Simulation summary

1. Cs2O3Sn (space group Cmcm): DFT-HSE06 calculated smallest direct band-gap energy Eg,dir 4.19 eV, calculated band-gap energy (incl. SOC) 4.18 eV